Simulation summary

| formula | symmetry | system | functional | calculated smallest direct gap [eV] |
|---|---|---|---|---|
| ordered In0.8Ga0.2P0.6As0.4(100) surface | Imm2 | 4.1 Å slab | HSEsol | 2.305 |
| ordered Hf0.6Zr0.4S0.4Se1.6 | Cm | 2D slab, 1L | TM | 0.796 |
| ThS2 (thorium(IV) sulfide) | Fm-3m | (110) surface, 11.7 Å slab | r2SCAN meta-GGA | 2.227 |
| Na3Ba3As2Bi | - | (10-10)-oriented film, ~7 Å thick, indexed on the ordered crystal's axes | HSE06 hybrid DFT | 0.553 |
| HgBiAs | P3m1 | (11-20) surface, 6.1 Å film | HSE06 hybrid DFT | 0.968 |
| HfSn2Se6 (hafnium tin selenide) | P-31m | - | HSE06+D3 | 1.269 |
| ordered CdS0.75Te0.25(11-20) surface | R3m | 8.5 Å slab | HSE06 hybrid DFT | 2.215 |
| MgCd2HgTe4 | - | (11-20) film, about 9 Å thick | HSEsol | 2.053 |